{"formula": "1T-HfSe2 monolayer, free-standing, with one top-side Se point vacancy and one Al atom", "xc": "HSE06+rVV10 on r2SCAN+rVV10 geometries", "remark": "not checked against measurements; assumes that the spin changes freely", "penetration barrier from above, relative to the landing site [eV]": 1.72, "activation energy for passing through the sheet from below, starting from the landing site [eV]": 1.16}
{"formula": "one Fe atom on free-standing monolayer 1T-PtSe2 with two Se vacancies, one in each face and as close as they can be", "xc": "rev-vdW-DF2 on r2SCAN+rVV10 geometries", "remark": "not checked against measurements; leaving the opening costs more", "energy barrier for passing through the monolayer from the landing site [eV]": 0.64}
{"formula": "Pd/1H-WSe2 monolayer with one upper-face Se monovacancy (one Pd atom, no substrate)", "xc": "HSE06+rVV10 on r2SCAN+rVV10 geometries", "remark": "not checked against measurements", "penetration barrier from above, relative to the landing site [eV]": 5.52, "activation energy for passing through the sheet from below, starting from the landing site [eV]": 3.06}
{"formula": "single K atom on freestanding InSe monolayer with one Se vacancy in the top Se layer", "xc": "r2SCAN+rVV10", "remark": "not checked against measurements", "penetration barrier from above, relative to the landing site [eV]": 3.13, "activation energy for passing through the sheet from below, starting from the landing site [eV]": 3.35}
{"formula": "lone Cs atom on substrate-free pristine single-layer graphene", "xc": "RPBE on r2SCAN+rVV10 geometries", "remark": "not checked against measurements", "energy barrier for passing through the monolayer from the landing site [eV]": 18.10}
{"formula": "free-standing defect-free graphene with one Pd adatom, at 6% biaxial tensile strain", "xc": "RPBE on r2SCAN+rVV10 geometries", "remark": "not checked against measurements", "energy barrier for passing through the monolayer from the landing site [eV]": 6.21}
{"formula": "single Mn atom on freestanding monolayer 1H-MoSe2 with one Mo and three adjacent Se atoms removed from the upper face", "xc": "HSE06+rVV10 on r2SCAN+rVV10 geometries", "remark": "not checked against measurements; the top is a crossing of two electronic states; assumes that the spin changes freely; leaving the opening costs more", "penetration barrier from above, relative to the landing site [eV]": 0.11, "activation energy for passing through the sheet from below, starting from the landing site [eV]": 0.04}
{"formula": "one Bi atom on free-standing monolayer 1H-WSe2 with one W vacancy", "xc": "r2SCAN+rVV10", "remark": "not checked against measurements; a trap on the path costs more to leave; from below, a trap on the path costs more to leave; assumes that the spin changes freely; leaving the opening costs more", "penetration barrier from above, relative to the landing site [eV]": 1.39, "activation energy for passing through the sheet from below, starting from the landing site [eV]": 1.39}
{"formula": "single Sb adatom on a free-standing pristine 1T-PtS2 monolayer", "xc": "rev-vdW-DF2 on r2SCAN+rVV10 geometries", "remark": "not checked against measurements", "energy barrier for passing through the monolayer from the landing site [eV]": 2.87}
{"formula": "Ni adatom on a free-standing 1H-MoS2 monolayer with a nearest-neighbour S divacancy in the top layer", "xc": "HSE06+rVV10 on r2SCAN+rVV10 geometries", "remark": "not checked against measurements; the top is a crossing of two electronic states; assumes that the spin changes freely", "penetration barrier from above, relative to the landing site [eV]": 3.14, "activation energy for passing through the sheet from below, starting from the landing site [eV]": 2.04}
{"formula": "Ti adatom on freestanding 1H-MoS2 (monolayer, ε = 2% biaxial tension) with one S vacancy on each side, nearest to each other", "xc": "rev-vdW-DF2 on r2SCAN+rVV10 geometries", "remark": "not checked against measurements", "energy barrier for passing through the monolayer from the landing site [eV]": 2.61}
{"formula": "one Mo atom on free-standing pristine monolayer 1H-WSe2, at 4% biaxial tension", "xc": "HSE06+rVV10 on r2SCAN+rVV10 geometries", "remark": "not checked against measurements; may not be converged; a trap on the path costs more to leave; assumes that the spin changes freely", "energy barrier for passing through the monolayer from the landing site [eV]": 0.47}
{"formula": "single Ag atom on defective monolayer h-BN (free-standing, 4-atom vacancy: one N and its three first neighbours)", "xc": "HSE06+rVV10 on r2SCAN+rVV10 geometries", "remark": "not checked against measurements; leaving the opening costs more", "energy barrier for passing through the monolayer from the landing site [eV]": 0.05}
{"formula": "one Na atom on free-standing monolayer 1H-WS2 with two S vacancies, one in each face and as close as they can be", "xc": "HSE06+rVV10 on r2SCAN+rVV10 geometries", "remark": "not checked against measurements", "energy barrier for passing through the monolayer from the landing site [eV]": 7.31}
{"formula": "one W atom on free-standing graphene with a divacancy whose 4 rim atoms are replaced by O", "xc": "r2SCAN+rVV10", "remark": "not checked against measurements; the atom falls into the opening, which then holds it; a hop in from further out wasn't calculated; leaving the opening costs more", "energy barrier for passing through the monolayer from the landing site [eV]": 0.00}
{"formula": "single Na adatom on a free-standing pristine 1T-SnS2 monolayer", "xc": "rev-vdW-DF2 on r2SCAN+rVV10 geometries", "remark": "not checked against measurements", "energy barrier for passing through the monolayer from the landing site [eV]": 3.55}